Computed values

r²SCAN, from the optical spectrum predicts that Y5In2O2 in No. 74 (wavelength: 633, thickness: 10) has a free-carrier plasma energy of 1.91 eV.
AMSET (on r²SCAN's bands) gives BaZrN2 in No. 129 an electron mobility (μe) in the PD of 60.3 cm² V⁻¹ s⁻¹ and a mobility μp of holes in the photodiode material of 28.1 cm² V⁻¹ s⁻¹.